Calculated properties

When Mn replacing Si in 4H-SiC (4H polytype, charge 0, spin 3/2, on the hexagonal site of Si, about C3v symmetry, nucleus: C with 3 Si at 1.87 to 1.89 Å and 1 Mn at 1.97 Å, 1.97 Å from the atom with the most spin, mean of 3 alike) is calculated with HSE06 hybrid DFT (remark: may be spin-contaminated), the A_iso(¹³C) is -21.4 MHz, the axial component b of the carbon-13 hyperfine tensor (A∥ = a + 2b) is -4.54 MHz, the Voronoi atomic spin population ρ is -0.168 electrons, the net s-electron spin within the atom's projector augmented-wave sphere is -0.013 electrons and the p-orbital spin population in the atom's PAW sphere is -0.113 electrons.